Simulation summary

CuHf2Bi3 [P-4m2, No. 115], Ge(Bi) (8-fold site), 1 in 12
functional: LDA
remark: doubtful: it includes the strain energy of another functional's geometry
substitution energy E_sub: -0.1 eV

NiAl2O4 [I41/amd], Fe substituting for Al, 1 in 8
functional: r²SCAN
remark: doubtful: it includes the strain energy of another functional's geometry
substitution energy E_sub: 3.6 eV

In7As5Sb2 [I-4m2, No. 119], Pb(In) (site 4 of 4), 1 in 14
functional: BEEF-vdW
substitution energy E_sub: 0.9 eV

LaIr4Se8 [R-3m], Cl substituting for Se (site 1 of 2), 1 in 16
functional: PBEsol
substitution energy E_sub: -0.5 eV

Sr6PtNi [P-31c], Pd substituting for Pt, 1 in 4
functional: PET-OMAD-S (machine-learned potential)
substitution energy E_sub: 0.7 eV

Nb5Si3 [Fmmm, No. 69], Cr(Nb) (4-fold site), 1 in 20
functional: PBEsol
substitution energy E_sub: 0.8 eV

Co2AuSi4 [R-3m, No. 166], As(Si) (10-fold site), 1 in 16
functional: MS2
remark: doubtful: it includes the strain energy of another functional's geometry
substitution energy E_sub: 0.3 eV

two-layer pseudowollastonite (CaSiO3), Fe(Si) (site 1 of 2), 1 in 6
functional: r2SCAN+rVV10
substitution energy E_sub: 5.9 eV

Zr3Ti3SiAs2 [P31m], Bi substituting for As, 1 in 6
functional: r²SCAN
substitution energy E_sub: 2.5 eV

TiMo3S7Se [Pm, No. 6], Te(S) (site 6 of 7), 1 in 28
functional: r2SCAN+D3(BJ)-ATM
substitution energy E_sub: 1.4 eV

Nb2AlC MAX phase, Ag(Al), 1 in 8
functional: PET-OMAD-S (machine-learned potential)
substitution energy E_sub: 1.3 eV

hexagonal ZnTiO3, Ge(Ti), 1 in 8
functional: PET-OMat-S (machine-learned potential)
substitution energy E_sub: 4.4 eV

Cd3Hg2Se2Te3 [Cm, No. 8], Bi(Te) (next to 4 Cd), 1 in 9
functional: PET-OMat-S (machine-learned potential)
substitution energy E_sub: 1.8 eV

Mg2Zn3S4Se [I-4m2], P substituting for S (next to 4 Zn), 1 in 12
functional: PBEsol
substitution energy E_sub: 2.6 eV

Ba2CuSi2O7 [P-421m, No. 113], Bi(Si), 1 in 8
functional: r²SCAN
substitution energy E_sub: 8.0 eV

Hf3ZrC4 [P4/mmm, No. 123], Sc(Hf) (site 1 of 2), 1 in 12
functional: r²SCAN
remark: doubtful
substitution energy E_sub: 1.1 eV